Calculated properties

reaction Ru(dmpd)2* → Ru(CH3C(CH)CHC(CH2)CH3)(dmpd)* + H* on Ru(0001) precovered with 7.5 NH per nm², 1.59 nm² cell, dmpd: 2,4-dimethylpentadienyl / rev-vdW-DF2 (remark: the barrier may be too high, as the path starts above the reactants' lowest state) / transition-state C–H bond length for the bond being broken: 1.59 Å / abs(ν_imag) at the TS, rigid slab: 798 cm^-1 / q_ads(TS), net Bader charge: -0.54 e / zero-point energy contribution to the forward activation barrier: -0.26 eV